Calculated properties

cyclo[CCHCHCHCH]* → cyclo[CCCHCHCH]* + H* on the Al-terminated (110) surface of Al$_3$Ta by rev-vdW-DF2 (remark: this method missed its lab check) -> activation barrier from the adsorbed reactant 1.20 eV
4H-SiC (P6$_3$mc), point defect Er$_\text{Si}$, 4H, Si(k) site, q = -1, defect concentration 1×10²⁰ cm⁻³, free-carrier scattering neglected, directionally averaged by r2SCAN + T-matrix and Boltzmann transport (remark: this method missed its lab check on dopants that give free carriers; the defect's scattering is probably a little low) -> lattice thermal conductivity at 200 K 177 W/(m K), lattice thermal conductivity at 400 K 108 W/(m K), lattice thermal conductivity at 600 K 80.1 W/(m K)
the gas-phase reaction InH2(OMe) → InH2 + OMe by a collision-limit estimate on ωB97M(2)//PBE0-D3(BJ) (remark: not checked against measurements) -> log10 of an upper bound on the high-pressure rate constant in s⁻¹ (200 °C) -18.8, log10 of an upper bound on the high-pressure rate constant in s⁻¹ (300 °C) -12.5, log10 of an upper bound on the high-pressure rate constant in s⁻¹ (400 °C) -8.0
low-density amorphous InGaZnO$_4$ (mass density 5.53 g/cm³) containing an O_i defect, peroxide configuration when the defect charge is 0, one O coordinated by Zn (1.96 Å) and In (2.13 Å), the other by three In (2.18, 2.24, 2.33 Å), Fermi energy at the conduction band edge, referenced to ½O$_2$ by r2SCAN (remark: a learned potential made the glass; not checked against measurements, and a related check on crystals missed; one site in one model; includes a lasting rearrangement of the glass) -> formation energy (charge -2) -0.87 eV
N_O defect in a-In-Ga-Zn-O with a cation ratio of In:Ga:Zn = 5:1:3, mean value over the sites by DD-PBE0 (remark: a learned potential made the glass; not checked against measurements, and a related check on crystals missed; the sites that gave a value needn't be typical) -> reaction energy of filling the O vacancy (negative if favourable) (from ½N2, charge 0 when empty and -1 when filled, Fermi level at the conduction band minimum) 0.43 eV, reaction energy of filling the O vacancy (negative if favourable) (from ½N2, charge +2 when empty and -1 when filled, Fermi level at the conduction band minimum) 0.32 eV
methylated amorphous SiO2 (a model of SiOCH), with 2.8 Si-CH3 and 1.4 OH per nm², reaction Mo(C6H6)2 → Mo(C6H6)* + C6H6, 1.45 nm² cell by HSE06-D3(BJ)//r2SCAN+rVV10 (remark: r2SCAN+rVV10 missed its lab check on barriers; a lower path may exist; a structure isn't fully relaxed; from a constrained structure, not a true saddle; one patch of a glass that a learned potential made; the slab may have a lower form) -> transition-state energy (relative to the separated reactants) 0.68 eV
the reaction BHN(C(CH3)(NCH3))(CH3)* → BN(C(CH3)(NCH3))(CH3)* + H* on Ru(10-15) by rev-vdW-DF2 (remark: this method missed its lab check; a bond is so stretched that an adsorbate may be little more than its pieces) -> activation barrier from the adsorbed reactant 0.01 eV
rutile TiO$_2$ supercell (8 formula units) containing 1 oxygen vacancy and 2 Al substituting for Ti, lowest arrangement found, (110) film strained 50% of the way to the lattice of MoO2, space group Cm, the ideal rutile cell's axes a ≤ b, single domain at 0 K and fixed strain by r2SCAN+rVV10 with PBEsol's Born charges and ε∞ (remark: this method missed its lab check; the cell is polar, so this may be a frozen ferroelectric's response; undoped rutile TiO2 comes out much too soft) -> mean static permittivity 60.7, static permittivity normal to the film 38.5, static permittivity along a 43.1, static permittivity along b 43.1, static permittivity along c 95.8